Q: What does HSE06 give for P on a lattice site (P_Te) in trigonal tellurium (No. 152) (using elemental reference phases for the atomic chemical potentials) (remark: an unsure finite-size correction; not checked against measurements)?
A: The defect formation enthalpy with the Fermi energy at midgap is 0.75 eV, the most stable charge state with the Fermi level at midgap is -1 e and the defect formation energy ΔHD,q (q = -1, EF = EV) is 1.11 eV.